SiC [P6_3mc, No. 186], Si vacancy at the Si core of the basal 90° Shockley partial, 4H polytype, Burgers vector 1/3⟨1-100⟩, line along ⟨11-20⟩, glide plane (0001), core structure: glide set, with the double-period reconstruction, one defect per 12.3 Å of line by DFT-r2SCAN (remark: this method missed its lab check in Si; a neighbour fills the vacancy at the core or in the bulk) => binding energy to the dislocation (positive if they attract, charge +1) 3.47 eV, binding energy to the dislocation (positive if they attract, charge +2) 3.32 eV, binding energy to the dislocation (positive if they attract, charge 0) 4.00 eV, binding energy to the dislocation (positive if they attract, charge -1) 3.55 eV, binding energy to the dislocation (positive if they attract, charge -2) 3.49 eV
L12 LaSn3 [Pm-3m, No. 221], monocrystalline with (111) top facet, current flow in the plane of that facet and normal to [10-1], zero surface specularity by r2SCAN + a Boltzmann size-effect model (remark: not checked against measurements; its bulk resistivity comes from a calculation that missed its lab check; the lattice has imaginary phonons at 295 K in one or more functionals) => square-wire resistivity at 295 K (5 nm wide) 45.0 μΩ cm, square-wire resistivity at 295 K (10 nm wide) 35.5 μΩ cm, square-wire resistivity at 295 K (20 nm wide) 30.9 μΩ cm
low quartz (SiO2), interstitial hydrogen atom adjacent to substitutional magnesium on the silicon site, net spin moment: 0 μB for charge +1, 1 μB for charge 0, metastable defect configuration for charge +1 by DD-r2SCAN (remark: it has rearranged away from the named sites; a lower electronic state was found; one vibration describes it poorly; such barriers missed their lab check, and real ones can be far lower) => Marcus capture barrier (electron capture at charge +1) 0.46 eV, classical capture barrier from the configuration-coordinate curves (hole capture at charge 0) 0.80 eV, Marcus capture barrier (hole capture at charge 0) 0.22 eV
w-AlN:Sc with Sc at 50% of cation sites, located in every other (0001) cation plane, Al24Sc24N48 supercell, zero stress, monodomain by DFT-PBEsol => piezoelectric constant e31 -0.61 C/m², piezoelectric constant e15 -0.30 C/m², piezoelectric constant e31,f of a clamped film -2.34 C/m²
amorphous In-Ga-Zn oxide (In:Ga:Zn = 1:1:4), O vacancy (charge +1; the missing O was bonded to 1 In and 3 Zn; nearest metals Zn at 1.7 Å, Zn at 1.9 Å, In at 2.1 Å, Zn at 2.5 Å and Ga at 3.6 Å) by DFT-HSE06 (remark: not checked against measurements; a learned potential made the glass; it may ionize in a larger cell) => energy relative to the mean of the two neighbouring charge states (positive if this form is never stable) 0.13 eV
the aqueous cleavage of the Si-H bond of Si-H on the dimer of a nine-atom cage cut from Si(100) and capped with H (a cluster model of silicon) by F⁻, 3 further explicit waters, etchant at 1 mol/L, associative path by r2SCAN-D4/SMD//B3LYP-D4 (remark: this method missed its lab check) => Gibbs energy of the reactant complex relative to the separated reactants (25 °C) 30.2 kJ/mol, Gibbs energy of the first transition state relative to the separated reactants (Si-O forms and 2 H transfers, 25 °C) 91.6 kJ/mol, Gibbs energy of the first intermediate relative to the separated reactants (adduct, 25 °C) 90.7 kJ/mol, Gibbs energy of the second transition state relative to the separated reactants (Si-F forms, Si-O breaks and 3 H transfers, 25 °C) 130.8 kJ/mol, Gibbs energy of the second intermediate relative to the separated reactants (adduct, 25 °C) 49.4 kJ/mol, Gibbs energy of the third transition state relative to the separated reactants (Si-H breaks and H transfer, 25 °C) 115.7 kJ/mol
the first transition state in the aqueous oxidation of the Si-Si bond of Si(SiH3)F2-SiH3 (a cluster model of silicon) by Cl2, 3 further explicit waters, etchant at 1 mol/L, multistep oxidation; at this point: Si-O forms and H transfer by B3LYP-D4/C-PCM => Si-Si distance (bond to the leaving group) 2.378 Å, magnitude of the imaginary frequency 55 cm-1, Si-O distance (forming bond) 1.956 Å, angle between the forming bond and the bond to the leaving group 156 degrees
a-MoO3 with 4.1 OH/nm² (Mo native oxide model), reaction O-H* + MoO2Cl2 → O-MoOCl2(OH)*, simulation cell cross-section 1.46 nm² by optB88-vdW//r2SCAN+rVV10 (remark: not checked against measurements; one patch of a glass that a learned potential made) => reaction energy (from the separated reactants to the adsorbed products, with the surface annealed) -0.36 eV
gaseous Al(tBu), name: (tert-butyl)aluminium by B2GP-PLYP-D3(BJ)//ωB97X-D3(BJ) => vertical ionization energy 7.15 eV, adiabatic ionization energy 6.92 eV
hydrogenated amorphous silicon (a-Si:H) containing 10% hydrogen (H12Si108 supercell), one N2 molecule, bottleneck of a single cell, Si11 ring, center 1.28 Å from nearest unperturbed host atom, min. contact N–H 2.22 Å by transition-state theory on r2SCAN+rVV10 (remark: not checked against measurements; a learned potential made the glass; for the intact gas, which may also react with the glass; the gas is partly an ion, which semilocal DFT favours; uncertain by an order of magnitude or more; a real film may be far more permeable) => log10 of the permeability in mol/(m s Pa) (that cell's, dilute gas, 25 °C) -59.5, log10 of the permeability in mol/(m s Pa) (that cell's, dilute gas, 200 °C) -43.2, log10 of the permeability in mol/(m s Pa) (that cell's, dilute gas, 400 °C) -35.0
neutral Kr atom interacting with a neutral Pb atom in vacuum, lowest-energy electronic solution found, vs. two non-interacting atoms by scalar-relativistic PBE0 (remark: not checked against measurements; lacks spin-orbit coupling, which matters here) => interaction energy (3 Å apart) 0.030 eV, interaction energy (3.25 Å apart) -0.038 eV
AuIn2 [Fm-3m, No. 225] by RPBE => lattice constant a 6.7832 Å; vs lab value: a = 6.51 Å (CaF2 type)